When interstitial H near the interface of nitrided SiO2 on the polar faces of 4H-SiC (4.9 Å into the 4H-SiC from interface 1, the Si face, (0001), of 4H-SiC against nitrided SiO2, bonded to 1 C + 1 Si at charge +1, bonded to 4 Si at charge -1) is calculated with HSE06 (remark: one site in one model; a metastable level; its depth differs with its charge; this method missed its lab check; includes rebonding), the vertical 0-to--1 level measured from the valence band maximum of 4H-SiC is 1.97 eV, the Franck-Condon relaxation energy in charge state -1 after the vertical transition from 0 is 0.76 eV, the vertical -1-to-0 level measured from the valence band maximum of 4H-SiC is 0.54 eV, the Franck-Condon relaxation energy in charge state 0 after the vertical transition from -1 is 0.67 eV and the 1D configuration coordinate offset ΔQ, charge states 0/-1 is 3.5 amu^½ Å.